We ran HSE06 on the YNiAl4Ge2(11-20) surface [No. 166] (10.2 Å film) and found that its work function is 4.12 eV. We ran rev-vdW-DF2 on the TiZnGa(11-20) surface [No. 187] (4.2 Å film) and found that its work function is 4.68 eV. When the Sr3Zn2Sn2(010) surface [No. 71] (12.0 Å film) is calculated with r2SCAN, the work function is 3.42 eV. We ran HSE06 on the V2Se3(010) surface [No. 11] (6.5 Å film) and found that its work function is 5.23 eV. We ran TM on the SrAu3(11-20) surface [No. 166] (11.7 Å film) and found that its work function is 4.02 eV. When the TiTaZnC(11-20) surface [No. 160] (4.6 Å film) is calculated with r2SCAN, the work function is 3.64 eV. When the ordered Ba0.5Sr0.5ZnSn(11-20) surface [No. 164] (6.9 Å film) is calculated with PBEsol, the work function is 3.63 eV. When the BaPtNiAl5(010) surface [No. 44] (14.4 Å film) is calculated with SOGGA, the work function is 3.38 eV. We ran PBEsol on the Mn3Ni(0001) surface [No. 194] (7.8 Å film) and found that its work function is 5.40 eV. When a (010) film of Ba3Cu2O5 (about 8 Å thick (on the ordered crystal's own axes), with Pb for the outermost Ba) is calculated with PBEsol, the work function is 3.70 eV. We ran GAM on the RhCu5(010) surface [No. 12] (5.4 Å film) and found that its work function is 4.47 eV. When the RhZn2Ga(0001) surface [No. 194] (4.0 Å film) is calculated with r2SCAN (remark: doubtful), the work function is 4.11 eV. We ran HSE03 on the (010) surface of Y2Rh2Zn [Immm] (8.7 Å film) and found that its work function is 3.35 eV. We ran HSE06 on the Pd8AgTe2(100) surface [No. 12] (13.8 Å film) and found that its work function is 4.81 eV. We ran LDA on the CaScZnGa(110) surface [No. 216] (7.3 Å film) and found that its work function is 3.07 eV. When a (010) film of PdNi2P (about 8 Å thick (on the ordered crystal's own axes), with Pt for the outermost Pd) is calculated with PBEsol, the work function is 5.22 eV. We ran HISS on the YCu3Ga2(10-10) surface [No. 194] (10.6 Å film) and found that its work function is 4.28 eV. We ran HSE06 on the NbPt2(110) surface [No. 139] (11.9 Å film) and found that its work function is 4.89 eV. We ran HSE06 on the BaSrPtGe(11-20) surface [No. 160] (8.8 Å film) and found that its work function is 2.66 eV. We ran HISS on the CaMg2Rh(010) surface [No. 62] (11.7 Å film) and found that its work function is 3.23 eV. When the Zr2Ta3Si4(010) surface [No. 14] (13.6 Å film) is calculated with r²SCAN+SOC, the work function is 3.61 eV. We ran HSE06 on the TaCoCuAl(110) surface [No. 99] (6.0 Å film) and found that its work function is 4.45 eV. We ran r2SCAN on the ordered LaNiAs0.5P0.5(11-20) surface [No. 187] (8.1 Å film) and found that its work function is 3.22 eV. When the HfZrCN(100) surface [No. 119] (11.5 Å film) is calculated with PBEsol, the work function is 2.94 eV. We ran r2SCAN on the Hf4AuZnN2(11-20) surface [No. 187] (6.4 Å film) and found that its work function is 3.35 eV. We ran LDA on the (100) surface of AgCuSb [I4/mmm] (8.3 Å film) and found that its work function is 4.51 eV. We ran PBEsol on the Zr2O(11-20) surface [No. 164] (8.2 Å film) and found that its work function is 3.02 eV. When the (110) surface of ScAg4 [I4/m] (9.2 Å film) is calculated with PBEsol, the work function is 4.31 eV. When the Zr2TaSi2(100) surface [No. 127] (13.7 Å film) is calculated with HSE06, the work function is 3.68 eV. When a (110)-oriented film of Sr3Zn2Sn4 (about 9 Å thick (on the ordered crystal's own axes)) is calculated with LDA, the work function is 2.96 eV. We ran HISS on the Hf3Mo2Pd(010) surface [No. 65] (13.7 Å film) and found that its work function is 4.64 eV. We ran r²SCAN+SOC on the (110) surface of Sc2NbZn [P4/mmm] (4.3 Å film) and found that its work function is 3.67 eV.